Ge5Sn [I-4m2], +1.5% uniaxial strain along [001] by PBEsol -> volume 25 Å³/atom
InGaSbAs [P3m1] by SevenNet-0 (machine-learned potential) -> volume 30 Å³/atom
Ta3V7Si6 [P-62m], cell parameters taken from Ta3V7Ge6 by PBE -> density of states within about 0.4 eV of the Fermi level 0.783 states/eV per atom
Y2InGaO6 [P-6m2], -2% [1-100] uniaxial strain by WC -> hole mass (harmonic mean over directions) 1.171 m_e
SnGeO4 [P2/c], (100) in-plane biaxial strain of -2.4% by LDA -> calculated smallest direct gap 1.895 eV
Cs2NaGaCl6 [P4/mmm] by PET-OMat-S (machine-learned potential) -> volume 30 Å³/atom
Ag3Au3Sb2 [R3m] by PBEsol -> density of states within about 0.2 eV of the Fermi level 0.410 states/eV per atom
anti-Ruddlesden-Popper Sr4P2O, (001) in-plane biaxial strain of +1.5% by PBE -> electron effective mass 0.30 m_e